Ta (Im3̄m), under [100] uniaxial tensile stress
functional: r²SCAN
remark: not checked against measurements
engineering strain at the peak of the tensile stress–strain curve: 16.4 %

TaN (Fm3̄m), under [111] uniaxial tensile stress
functional: GGA-PBEsol
remark: not checked against measurements; in r2SCAN the structure is unstable, or nearly so, even before it's strained; another distortion may set in much earlier; earlier instabilities weren't tested
engineering strain at the peak of the tensile stress–strain curve: 52.5 %

TiSi2 (Fddd), C54 structure, axes b < a < c, in tension along [011], other stresses relaxed
functional: GGA-PBEsol
remark: not checked against measurements; in r2SCAN an instability sets in before the peak
engineering strain at the peak of the tensile stress–strain curve: 17.5 %

LiNbO₃ (R3c), LiNbO₃ structure, under uniaxial tensile stress along [101̄1̄]
functional: GGA-PBEsol
remark: not checked against measurements
engineering strain at the peak of the tensile stress–strain curve: 8.8 %

Ir (Fm3̄m), under [210] uniaxial tensile stress
functional: RPBE
remark: not checked against measurements; in r2SCAN an instability sets in before the peak
engineering strain at the peak of the tensile stress–strain curve: 10 %

In (I4/mmm), body-centred tetragonal structure, in tension along [001], other stresses relaxed
functional: RPBE
remark: not checked against measurements; in r2SCAN the structure is unstable, or nearly so, even before it's strained; earlier instabilities weren't tested
engineering strain at the peak of the tensile stress–strain curve: 45 %

Al₂O₃ (R3̄c), corundum prototype, [101̄1] tensile test, uniaxial stress state
functional: RPBE
remark: not checked against measurements
engineering strain at the peak of the tensile stress–strain curve: 12.5 %

NiSi (Pnma), structure type MnP, lattice parameters b < a < c, [100] tensile test under uniaxial stress conditions
functional: RPBE
remark: not checked against measurements; not well converged with the k-mesh, so an early peak may not be real
engineering strain at the peak of the tensile stress–strain curve: 2.8 %